{"formula": "YRhSn", "sg": "P-62m", "xc": "PBEsol", "resistivity at 300 K [μΩ cm]": 58.4}
{"formula": "Sr₂Rh₂Zn", "sg": "Immm", "xc": "r²SCAN", "resistivity at 300 K [μΩ cm]": 19.1}
{"formula": "B2 DyCd", "xc": "r²SCAN", "resistivity at 300 K [μΩ cm]": 36.1}
{"formula": "Ti₄Co₇Si₆", "sg": "Im3̄m", "xc": "r²SCAN", "resistivity at 300 K [μΩ cm]": 169.2}
{"formula": "cubic BaNbO₃", "xc": "PBEsol", "resistivity at 300 K [μΩ cm]": 8.6}
{"formula": "La₅Au₂", "sg": "C2/c", "xc": "r²SCAN", "resistivity at 300 K [μΩ cm]": 261.6}
{"formula": "BaIn₂", "sg": "Imma", "xc": "PBEsol", "resistivity at 300 K [μΩ cm]": 36.9}
{"formula": "La₅Pt₂Al₃", "sg": "Cmcm", "xc": "r²SCAN", "resistivity at 300 K [μΩ cm]": 211.5}
{"formula": "alpha-molybdenum disilicide", "sg": "I4/mmm", "xc": "r²SCAN", "resistivity at 300 K [μΩ cm]": 14.6, "experiment": "resistivity = 21.5 μΩ cm (C11b, 298 K)"}
{"formula": "La₂Dy₃Pt₄", "sg": "P2₁/c", "xc": "r²SCAN", "resistivity at 300 K [μΩ cm]": 161.4}
{"formula": "B2 rhodium aluminide", "sg": "Pm3̄m", "xc": "PBEsol", "resistivity at 300 K [μΩ cm]": 4.4}
{"formula": "Zr₂InC MAX phase", "xc": "r²SCAN", "resistivity at 300 K [μΩ cm]": 15.6}
{"formula": "Zr₂TaC₃", "sg": "I4/mmm", "xc": "r²SCAN", "resistivity at 300 K [μΩ cm]": 19.1}
{"formula": "LaCuSi", "sg": "P63/mmc", "xc": "PBEsol", "resistivity at 300 K [μΩ cm]": 48.5}
{"formula": "C15 CaPd₂", "xc": "PBEsol", "resistivity at 300 K [μΩ cm]": 17.8}
{"formula": "Y₄PtAg₃", "sg": "P4/mmm", "xc": "r²SCAN", "resistivity at 300 K [μΩ cm]": 22.2}